compound, space group, theory, formation energy [eV per atom]
AgCu, P63/mmc, hybrid DFT (HSE06), 0.3
MgTiCuPt, F-43m, OFR2, -0.5
Au3Si, I4/mcm, DFT-PBEsol, 0.1
Cd3TeS2, C2, DFT (r2SCAN), -0.6